DFT results

| compound | space group | method | result |
|---|---|---|---|
| monoclinic Pb2ScOsO6 (lead scandium osmium oxide) | C2/m | r²SCAN | max. atomic moment 1.29 Bohr magnetons; magnetisation μ0M 0.00 T; E(lowest non-FM order) − E(FM) -88 meV per magnetic atom |
| rhombohedral Li3Rh4O8 (lithium rhodium oxide) | R-3m | r²SCAN | max. atomic moment 0.19 Bohr magnetons; magnetisation μ0M 0.08 T; abs(P(EF)) 87 %; E(lowest non-FM order) − E(FM) 7 meV per magnetic atom |